Computed values

SiF<sub>4</sub> adsorbate on Pt(111); RPBE//rev-vdW-DF2 (remark: the same calculation in rev-vdW-DF2 missed its lab check); E<sub>ads</sub> (negative if bound): 0.13 eV; formation energy referenced to gas-phase HF, SiH<sub>4</sub> and H<sub>2</sub>: -4.51 eV
amorphous Ga-Zn oxide (Ga:Zn = 1:5), Zn atom (bonded to 5 O; 3.86 Å from the defect) at interstitial H (charge -1; as a hydroxyl; nearest metals Zn at 2.4 Å, Zn at 2.5 Å, Zn at 2.5 Å, Zn at 2.8 Å and Zn at 3.1 Å); LAK on r2SCAN geometries (remark: such values missed their lab check; a learned potential made the glass; it may ionize in a larger cell; metals trap two of the electrons, and in HSE06 such forms are almost never as stable as charge +1); ⁶⁷Zn quadrupolar coupling constant C_Q: -25.4 MHz
indium gallium oxide (amorphous, 2 In per 1 Ga), O atom (bonded to 3 In and 1 Ga; 2.50 Å from the defect) at an O vacancy holding two H (charge 0; as two H on metals; the missing O was bonded to 4 In; nearest metals In at 2.2 Å, In at 2.2 Å, In at 2.3 Å, In at 2.4 Å and Ga at 3.7 Å); LAK on r2SCAN geometries (remark: such values missed their lab check; a learned potential made the glass); ¹⁷O quadrupole coupling constant (C_Q): -2.04 MHz
Al<sub>0.67</sub>Sc<sub>0.33</sub>N in the sodium chloride structure with Si occupying 2.08% of the cation positions and C occupying 2.08% of the anion positions, fully relaxed Al<sub>31</sub>Sc<sub>16</sub>SiCN<sub>47</sub> supercell, one special quasi-random structure; HSE06 on r2SCAN+rVV10 geometries (remark: the same calculation in r2SCAN+rVV10 missed its lab check); energy relative to the wurtzite-type (B4) structure: 135.5 meV per formula unit
fluorinated monoclinic HfO2(001), with 7.6 bridging F per nm², C atom (bonded to 3 H and C) of intact adsorbed EtSH, coverage 0.95 per nm²; PBEsol ΔSCF on r2SCAN+rVV10 geometries (remark: not checked against measurements; one of several forms of this termination; the surface is metastable, as it has a lower form); C 1s ΔBE vs. C bonded to 3 H and C in EtSH gas: -0.25 eV
Cu substituting for Ga near the a-Al<sub>2</sub>O<sub>3</sub>/a-InGaZnO<sub>4</sub> interface, at a depth of 0.5 Å in amorphous InGaZnO<sub>4</sub> from interface 2, 5-fold coordinated by O; hybrid DFT (HSE06) (remark: one site in one model); net spin magnetic moment in charge state -2: 0.00 μ_B; closest-neighbor bond length of the Cu atom, to O, charge state -2: 1.839 Å; IAO-based partial atomic charge on Cu at total charge -2: 0.78 e
the aqueous cleavage of the Si-H bond of SiH(OH)2-H by HF, 3 further explicit waters, etchant at 1 mol/L, associative path; ωB97M-V/C-PCM//B3LYP-D4 (remark: this method missed its lab check; the change with temperature is unreliable); log10 k (Eyring, per bond, k in s⁻¹, 80 °C, 1 M etchant): 0.8
hafnon (HfSiO<sub>4</sub>), Ag-for-Si substitution; DFT (r2SCAN) (remark: the spin is unsure); number of unpaired electrons (q = +1): 0.0; number of unpaired electrons (q = 0): 1; number of unpaired electrons (q = -1): 0.0; number of unpaired electrons (q = -2): 1; number of unpaired electrons (q = -3): 0.0; local magnetic moment on the Ag atom in charge state 0, within its PAW sphere: 0.20 μ_B
4H-SiC, interstitial C next to a Sc-for-Si substitution, k-type Si site, M = 1 μB (q = 0), M = 0 μB (q = -1), metastable structure at q = -1; DFT (r2SCAN); generalized coordinate change ΔQ, charge states 0/-1: 1.10 amu^½ Å; maximum displacement of any atom between the q = 0 and q = -1 geometries: 0.10 Å
amorphous Ga-Zn oxide (Ga:Zn = 1:1), Ga atom (bonded to 5 O; 2.42 Å from the defect) at interstitial H (charge +1; as a hydroxyl; nearest metals Ga at 2.4 Å, Ga at 2.4 Å, Zn at 2.5 Å, Zn at 2.6 Å and Zn at 2.9 Å); DFT (r2SCAN) (remark: such values missed their lab check; a learned potential made the glass); ⁷¹Ga quadrupolar coupling constant C_Q: 16.1 MHz; asymmetry parameter of the nuclear quadrupole interaction: 0.22
gallium zinc oxide (amorphous, 2 Ga per 1 Zn), O atom (bonded to 3 Ga; to 2 Ga and 1 Zn without the defect; 2.90 Å from the defect) at an O vacancy holding one H (charge +1; as H on metal; the missing O was bonded to 3 Ga; nearest metals Ga at 1.6 Å, Ga at 2.2 Å, Ga at 2.7 Å, Zn at 3.2 Å and Ga at 3.5 Å); LAK on r2SCAN geometries (remark: such values missed their lab check; a learned potential made the glass); ¹⁷O quadrupole coupling constant (C_Q): 4.84 MHz
clean TiN(100), N atom (in C2H6N; bonded to 2 C, and to Ti of the surface) of the adsorbed product of the step SiH(NMe2)3 → SiH(NMe2)2* + NMe2*, surface concentration Γ = 0.86 nm⁻²; RPBE ΔSCF on r2SCAN+rVV10 geometries (remark: not checked against measurements; the program warned about the relaxation's electronic state; the product may have lower forms); N 1s CLS (ref.: N bonded to 2 C and Si in SiH(NMe2)3 gas, WF of adsorbate-free surface added): -3.30 eV
Si-terminated bare CoSi<sub>2</sub>(111) surface (outermost trilayer Si-Co-Si), C atom (bonded to 3 H and C) of intact adsorbed HNEtMe, surface concentration Γ = 0.91 nm⁻²; RPBE ΔSCF on r2SCAN+rVV10 geometries (remark: not checked against measurements; the hole is probably overscreened in this small cell); core-level C 1s binding-energy shift (relative to C bonded to 3 H and C in gaseous HNEtMe, after adding the adsorbate-free surface's work function): 0.24 eV
vanadium on Mo's site beside O on Se's site in free-standing monolayer 2H-MoSe2; dielectric-dependent range-separated hybrid r2SCAN (remark: such values missed their lab check); (0/-) acceptor level above the valence band: 1.01 eV; (0/-) acceptor level below the conduction band: 1.43 eV; (0/-1) transition level referenced to vacuum: -4.98 eV
indium gallium oxide (amorphous, 1 In per 5 Ga), O atom (bonded to 3 Ga; 2.72 Å from the defect) at an O vacancy holding two H (charge +2; as one H on metal and a hydroxyl; the missing O was bonded to 3 Ga; nearest metals Ga at 1.9 Å, Ga at 1.9 Å, Ga at 3.1 Å, Ga at 3.8 Å and Ga at 3.9 Å); DFT (r2SCAN) (remark: not checked against measurements; a learned potential made the glass; without the cell's charged background, about 0.2 eV higher per unit of positive charge; with the core hole its sign may differ); O 1s binding energy shift without final-state effects, relative to the O average in the defect-free film: 0.43 eV; initial-state ΔBE(O 1s) vs. the same atom without the defect: 0.49 eV
SiHCl<sub>3</sub>* → SiHCl<sub>2</sub>* + Cl* on Si-terminated C54-TiSi<sub>2</sub>(111) with 5.9 I/nm² preadsorbed, in-plane cell area 1.36 nm²; harmonic transition-state theory on r2SCAN+rVV10//rev-vdW-DF2 (remark: the same calculation in rev-vdW-DF2 missed its lab check on clean surfaces' barriers; the layer has a lower arrangement that the search missed; the surface itself rearranges; only an estimate, as no saddle converged); log10 of the forward rate constant in s⁻¹ at 200 °C: -8.3; log10 of the forward rate constant in s⁻¹ at 300 °C: -4.9; log10 of the forward rate constant in s⁻¹ at 400 °C: -2.5; log₁₀ of the reaction probability per gas-surface collision at 300 °C, without blocking by the layer: -18.2